Computed values

r2SCAN+U+rVV10 gives AtCl2Ti [Amm2] an electron effective mass for density of states calculations of 15 m_0, a CB effective density of states at 300 K of 1.4e+21 cm^-3, an energy separation to the next conduction band of the same spin of 0.00 eV, a hole effective mass m_h* of 3.0 m_0, a valence band DOS mass of 5.2 m_0 and a hole effective density of states (Nv) at 300 K of 3e+20 cm^-3.

r²SCAN predicts that Ba3Pd3Au2 [Cmcm] has an unscreened Drude plasma frequency ħω_p of 2.28 eV, a lowest principal unscreened plasma frequency of 1.75 eV, a ħω of the lowest plasmon of 20.70 eV, a solar absorptance of an opaque sample of 54 %, a visible light transmission (VLT) through a 10 nm film of 37 % and a hyperbolic bandwidth of 0.00 eV.

r²SCAN gives AgNbZr [P4/nmm] a bulk modulus B of 130 GPa.

r²SCAN gives LiSr2TaN3F [Pbca] a Ta 5d orbital occupancy per atom of 3.1, a centroid of the occupied Ta 5d PDOS (E_VBM = 0) of -2.54 eV, a N 2p orbital occupancy per atom of 4.4, a centroid of the occupied N 2p PDOS (E_VBM = 0) of -1.52 eV, a F 2p orbital occupancy per atom of 5.8 and a centroid of the occupied F 2p PDOS (E_VBM = 0) of -5.52 eV.

r²SCAN predicts that La4In3Ga [Pmm2] has a V_zz(Ga) of 3.68 ×10²¹ V/m², an asymmetry parameter η of the Ga EFG tensor of 0.99, a size of the Ga NMR quadrupolar coupling C_Q of 15.2 MHz and a highest Ga NQR frequency of 8.75 MHz.

r²SCAN predicts that MgRhSc4 [F-43m] has a saturation magnetisation μ_0M_s of 0.068 T and a spin polarisation at the Fermi level of 22 %.

r²SCAN gives Ag2FeY5 [Pbam] a mean sphere-integrated spin moment per Fe atom of 2.26 Bohr magnetons.

r2SCAN+rVV10 predicts that Ag2Br6Rb2Sr [C2/m] has a Rb 4p orbital occupancy per atom of 6.0, a centroid of the occupied Rb 4p PDOS (E_VBM = 0) of -9.83 eV, an Ag 4d orbital occupancy per atom of 9.9, a centroid of the occupied Ag 4d PDOS (E_VBM = 0) of -2.31 eV, a Br 4p orbital occupancy per atom of 5.7 and a centroid of the occupied Br 4p PDOS (E_VBM = 0) of -1.77 eV.

r²SCAN predicts that La4AgAu3 [Pm] has a lightness (L*) of 81, a color coordinate a* of -1, a b* (CIELAB color) of 13 and a CIELAB chroma C* of 13.

r²SCAN gives Li3S6SmY2 [C2/m] a formation energy per atom of -2.11 eV atom⁻¹.

r2SCAN+rVV10 gives K2HgNpCl6 [R3] a formation energy per atom of -1.99 eV atom⁻¹.

r2SCAN+rVV10 predicts that RbAgHfTeSeS [P21/m] has an average QTAIM charge of Rb of 0.81 e, an average QTAIM charge of Ag of 0.09 e, an average QTAIM charge of Hf of 2.12 e, an average QTAIM charge of Te of -0.70 e, an average QTAIM charge of Se of -1.07 e and an average QTAIM charge of S of -1.24 e.